First-principles data

HSE06 on r²SCAN geometries run on non-crystalline InGaZnO4, O atom (bonded to 2 Ga and 2 Zn; to 2 Ga and 1 Zn without the defect; 3.88 Å from the defect) at interstitial H (charge -1; as H on metal; nearest metals Ga at 1.6 Å, Zn at 2.0 Å, Ga at 2.8 Å, In at 3.0 Å and Ga at 3.3 Å) (remark: such values missed their lab check; a learned potential made the glass; usually not the lowest form at this charge; includes a lasting rearrangement of the glass; the sign means little, as η is near 1) finished: electric quadrupole coupling constant C_Q of the O-17 nucleus = 2.39 MHz